DFT results

Q: What does harmonic transition-state theory on optB88-vdW//rev-vdW-DF2 give for the reaction Ru(acac)3* → Ru(CH3C(O)CHC(CH2)O)(acac)2* + H* on Ru(10-15) (acac: acetylacetonate) (remark: the same calculation in rev-vdW-DF2 missed its lab check on barriers)?
A: The decadic logarithm of the forward rate coefficient in s⁻¹ at 200 °C is 7.9, the decadic logarithm of the forward rate coefficient in s⁻¹ at 300 °C is 8.7, the decadic logarithm of the forward rate coefficient in s⁻¹ at 400 °C is 9.2, the lg(k_rev/s⁻¹) at 300 °C, site-normalised, unit coverages is 1.6 and the log10 of the reaction probability per incident gas molecule at 300 °C is 0.0.

Q: What does harmonic transition-state theory on rev-vdW-DF2 give for the surface reaction HCN_ads → CN_ads + H_ads on single-crystal Co(0001) (remark: this method missed its lab check on barriers)?
A: The decadic logarithm of the forward rate coefficient in s⁻¹ at 200 °C is 5.0, the decadic logarithm of the forward rate coefficient in s⁻¹ at 300 °C is 6.6, the decadic logarithm of the forward rate coefficient in s⁻¹ at 400 °C is 7.7, the lg(k_rev/s⁻¹) at 300 °C, site-normalised, unit coverages is 5.9 and the log10 of the reaction probability per incident gas molecule at 300 °C is 0.0.

Task: estimate the harmonic transition-state theory on r2SCAN+rVV10//rev-vdW-DF2 result for the reaction Ir(CH3C(O)CHC(CH2)O)(acac)* → Ir(acac)* + CH3C(O)CHC(CH2)O* on Si-terminated IrSi(011) (axes b < a < c) (acac: acetylacetonate) (remark: the same calculation in rev-vdW-DF2 missed its lab check on barriers; the barrier may be too low, as DFT didn't follow the whole path; the barrier may be far too high, as the path may not begin at the reactant's lowest pose).
Answer: decadic logarithm of the forward rate coefficient in s⁻¹ at 200 °C 1.2, decadic logarithm of the forward rate coefficient in s⁻¹ at 300 °C 3.6, decadic logarithm of the forward rate coefficient in s⁻¹ at 400 °C 5.3 and lg(k_rev/s⁻¹) at 300 °C, site-normalised, unit coverages -2.9

Q: What does harmonic transition-state theory on RPBE//rev-vdW-DF2 give for CH₃CHCH₂* → CH₃CCH₂* + H* on N/Ti-terminated TiN(100) (remark: the reactant is unbound in this method, so this means little)?
A: The decadic logarithm of the forward rate coefficient in s⁻¹ at 200 °C is -1.9, the decadic logarithm of the forward rate coefficient in s⁻¹ at 300 °C is 0.6 and the decadic logarithm of the forward rate coefficient in s⁻¹ at 400 °C is 2.3.

Task: estimate the harmonic transition-state theory on optB88-vdW//rev-vdW-DF2 result for the surface reaction BNB_ads → BN_ads + B_ads on single-crystal Mo(321) (remark: the same calculation in rev-vdW-DF2 missed its lab check on barriers; a lower path, on which other bonds change too, may exist).
Answer: decadic logarithm of the forward rate coefficient in s⁻¹ at 200 °C 7.9, decadic logarithm of the forward rate coefficient in s⁻¹ at 300 °C 8.8, decadic logarithm of the forward rate coefficient in s⁻¹ at 400 °C 9.5 and lg(k_rev/s⁻¹) at 300 °C, site-normalised, unit coverages 3.1

Task: estimate the harmonic transition-state theory on optB88-vdW//rev-vdW-DF2 result for the elementary step Al(CH₃)* + * → Al* + CH₃* on NiAl(110) (Al/Ni termination) (remark: the same calculation in rev-vdW-DF2 missed its lab check on barriers).
Answer: decadic logarithm of the forward rate coefficient in s⁻¹ at 200 °C -3.3, decadic logarithm of the forward rate coefficient in s⁻¹ at 300 °C -0.6, decadic logarithm of the forward rate coefficient in s⁻¹ at 400 °C 1.3 and lg(k_rev/s⁻¹) at 300 °C, site-normalised, unit coverages 12.0

Task: estimate the harmonic transition-state theory on rev-vdW-DF2 result for the reaction Ti(N(CH3)2)3* → Ti(N(CH3)2)2* + N(CH3)2* on Al-terminated γ-TiAl(110) (remark: this method missed its lab check on barriers; the program warned about an electronic state).
Answer: decadic logarithm of the forward rate coefficient in s⁻¹ at 200 °C 2.4, decadic logarithm of the forward rate coefficient in s⁻¹ at 300 °C 4.2, decadic logarithm of the forward rate coefficient in s⁻¹ at 400 °C 5.5 and lg(k_rev/s⁻¹) at 300 °C, site-normalised, unit coverages 3.4

Task: estimate the harmonic transition-state theory on rev-vdW-DF2 result for CH₂OH* → HCHO* + H* on the Al-terminated Al₃Ta(110) surface (remark: this method missed its lab check on barriers).
Answer: decadic logarithm of the forward rate coefficient in s⁻¹ at 200 °C 7.9, decadic logarithm of the forward rate coefficient in s⁻¹ at 300 °C 8.7 and decadic logarithm of the forward rate coefficient in s⁻¹ at 400 °C 9.3